[r²SCAN] rhombohedral Zn8AgSc3 (R3m, #160): electrons per atom (filled shells, Sc 3d) = 2.2, band centre from the Fermi level (filled shells, Sc 3d) = -1.65 eV, electrons per atom (filled shells, Ag 4d) = 9.8, band centre from the Fermi level (filled shells, Ag 4d) = -5.22 eV, electrons per atom (filled shells, Zn 3d) = 10, band centre from the Fermi level (filled shells, Zn 3d) = -7.68 eV
[r²SCAN] hexagonal Zn3PdIr2Zr3 (P-62m, #189): electrons per atom (filled shells, Zr 4d) = 3.2, band centre from the Fermi level (filled shells, Zr 4d) = -2.57 eV, electrons per atom (filled shells, Ir 5d) = 8.1, band centre from the Fermi level (filled shells, Ir 5d) = -3.12 eV, electrons per atom (filled shells, Pd 4d) = 9.5, band centre from the Fermi level (filled shells, Pd 4d) = -3.46 eV